First-principles data

crystal & symmetry & theory & remark & mean distance from Cl to its 2 nearest neighbours [Å] \\
\hline
CrWCl5F & P1 & DFT-PBEsol & not the ground state & 2.369 \\